Task: estimate the r2SCAN+rVV10 result for hexagonal YBe2 [P6/mmm].
Answer: formation energy 0.04 eV/atom

Q: What does r2SCAN give for CaNi4B [P6/mmm]?
A: The formation energy is -0.28 eV/atom.

Q: What does r2SCAN give for trigonal In2Ti4N5 [P-3m1]?
A: The formation energy is -1.40 eV/atom.

Q: What does HSE06 give for trigonal La5Y3O12 [P3m1]?
A: The formation energy is -3.54 eV/atom.

Q: What does r2SCAN give for ErAu3 [Pmmn]?
A: The formation energy is -0.79 eV/atom.

Task: estimate the r2SCAN result for trigonal CaAl2S4 [P-3m1].
Answer: formation energy -1.52 eV/atom

Task: estimate the r2SCAN result for Lu7ScHf6N14 [R-3].
Answer: formation energy -2.05 eV/atom

Q: What does r2SCAN give for hexagonal NbC [P-6m2]?
A: The formation energy is -0.20 eV/atom.
When NbC (cubic, Fm-3m) is measured, the formation enthalpy is -138.1 kJ/mol, or -0.7157 eV/atom (298 K).

Q: What does r2SCAN+rVV10 give for orthorhombic Mg2PN3 [Cmc21]?
A: The formation energy is -1.18 eV/atom.

Task: estimate the r2SCAN result for hexagonal Ti2WSi6 [P6222].
Answer: formation energy -0.47 eV/atom

Q: What does r2SCANh give for rhombohedral RaCd30S31 [R-3]?
A: The formation energy is -0.79 eV/atom.

Task: estimate the rev-vdW-DF2 result for orthorhombic SiOSe [Pnma].
Answer: formation energy -1.56 eV/atom

Q: What does r2SCAN+rVV10 give for NaTiW5Si12N24 [Pm]?
A: The formation energy is -1.18 eV/atom.

Task: estimate the r2SCAN result for ScW2Mo [P4/nmm].
Answer: formation energy 0.07 eV/atom

Task: estimate the SCAN result for monoclinic Sr3LaAlNb4SiO14 [P21].
Answer: formation energy -3.12 eV/atom

Task: estimate the r2SCAN result for tetragonal Sr11Ge4N6 [P4/nbm].
Answer: formation energy -0.75 eV/atom

Task: estimate the r2SCAN result for La7NdBi7IO32 [P1] (no spin).
Answer: formation energy -2.10 eV/atom

Task: estimate the r2SCAN result for HfNbSi2SbS [P4/nmm].
Answer: formation energy -0.84 eV/atom

Task: estimate the r2SCAN result for tetragonal ordered SrSn0.5Si0.5N2 [I-4].
Answer: formation energy -0.89 eV/atom

Q: What does r2SCAN give for trigonal Zr5Tl4C4 [P-3m1]?
A: The formation energy is -0.67 eV/atom.

Q: What does r2SCAN+rVV10 give for orthorhombic Ga4As2S3 [Cmc21]?
A: The formation energy is -0.63 eV/atom.

Q: What does r2SCAN give for orthorhombic PrPt [Pnma]?
A: The formation energy is -1.21 eV/atom.
Experimentally, PrPt (Cmcm) has a formation enthalpy of -206.9 kJ/mol (298 K, high temperature calorimetry).

Task: estimate the r2SCAN+rVV10 result for monoclinic Bi4As3Te [Pm].
Answer: formation energy -0.02 eV/atom

Q: What does r2SCAN+rVV10 give for orthorhombic Zn2GaGeSiAs5 [C2221]?
A: The formation energy is -0.28 eV/atom.